[r²SCAN+rVV10] C14H32N2O8P2 (space group P-1): mean Bader basin volume (C) = 7.4 Å³, mean Bader basin volume (H) = 6.5 Å³, mean Bader basin volume (P) = 19.2 Å³, mean Bader basin volume (O) = 14.1 Å³, mean Bader basin volume (N) = 16.6 Å³